{"compound": "h-boron nitride", "system": "N_B–B_N pair, at the experimental lattice constants, +1 charge state, spin-1/2, near-Cs symmetry", "method": "r2SCAN on HSE06 geometries", "total spin population on the B atoms [electrons]": 0.03, "total spin population on the N atoms [electrons]": 0.97}